Computed values

r²SCAN+rVV10 predicts that the reaction Sn-O-H* + Sn(NMe2)4 → Sn-O-Sn(NMe2)3* + HNMe2 (next cycle's ligand exchange; following O-H* + SnCl4 → O-SnCl3* + HCl and then O-SnCl3* + H2O → O-SnCl2(OH)* + HCl and then O-SnCl2(OH)* + H2O → O-SnCl(OH)2* + HCl and then O-SnCl(OH)2* + H2O → O-Sn(OH)3* + HCl; the grafted Sn is bonded to one O and one OH of the surface) on α-cristobalite SiO2(101) with a single-silanol density of 4.9 nm⁻² (simulation cell of area 1.63 nm²) (remark: the starting surface has a lower form; charges from the smooth valence density) has a Bader charge of the reacting O atom at the transition state of -1.30 e, a Bader charge of the reacting H atom at the transition state of 0.59 e, a Bader charge of the reacting Sn atom at the transition state of 2.19 e and a Bader charge of the reacting N atom at the transition state of -1.23 e. RPBE//r²SCAN+rVV10 gives the reaction Br(g) → Br(surface) on initially bare Ir(100), after adsorbing 0.9 Br per nm² (1.18 nm² cell) (remark: r2SCAN+rVV10 missed its lab check) a mean reaction energy (from zero up to this coverage) of -2.58 eV. HSE06 gives H interstitial in amorphous In-W-Zn-O (In:W:Zn = 3:1:2) (155-atom cell, configuration 3, Fermi energy at the conduction band edge, ½H2 reference) (remark: a learned potential made the glass; not checked against measurements) a formation energy at the most stable site (charge +1) of -0.81 eV and a formation energy at the most stable site (charge -1, counting only the hydride at -1) of 0.21 eV. HSE06 predicts that Cd on Ti's site in rhombohedral BaTiO3 in R3m (with the pure elements as reservoirs) (remark: a hybrid suits this metal reservoir poorly; not checked against measurements) has a formation energy with Fermi level in mid gap of 7.38 eV, a most stable charge with Fermi level in mid gap of -2 e, a formation energy with Fermi level at valence band top (charge 0) of 9.68 eV and a formation energy with Fermi level at valence band top (charge -2) of 11.54 eV. r²SCAN+rVV10 gives a single W adatom on Rh(111) with a quarter monolayer of C (remark: this method missed its lab check on metal adatoms; the adatom is metastable, as it's lower once it enters or rearranges the surface; the program warned about an electronic state; the slab's magnetism may be an artefact; the added element's arrangement is assumed) an adsorption energy from the free atom (negative if bound) of -7.851 eV. RPBE//r²SCAN+rVV10 predicts that initially bare monoclinic HfO2(-111), after adsorbing 5.3 HBr per nm² (1.31 nm² cell) (remark: a rebuilt layer, which a real surface needn't reach) has a shift of the vacuum level from the unmodified surface (against the potential deep in the slab) of 0.93 eV. r²SCAN+rVV10 on rescaled rev-vdW-DF2 geometries predicts that inward diffusion of N at the stepped Mo(321) surface (the most weakly bound atom of an adsorbed layer of 10.8 N atoms/nm² (6 per cell), with the others left on the surface, from its most stable site up to 2.15 Å deep to that 2.15 to 4.3 Å deep) (remark: not checked against measurements; metastable, as a structure with another adatom moved lies lower; a whole plane shifted sideways, so it may depend on the slab's size) has an overall barrier (without zero-point energy) of 1.93 eV. r²SCAN on HSE06 geometries gives osmium incorporated on the gallium sublattice in wurtzite GaN (charge 0, spin 1/2, about Cs symmetry, nucleus: N with 3 Ga at 1.92 to 1.96 Å and 1 Os at 2.05 Å, 2.05 Å from the atom with the most spin, mean of 2 alike) a quadrupole coupling eQVzz/h of ¹⁴N of 0.73 MHz and a net spin on the atom (in its Voronoi cell) of 0.064 electrons.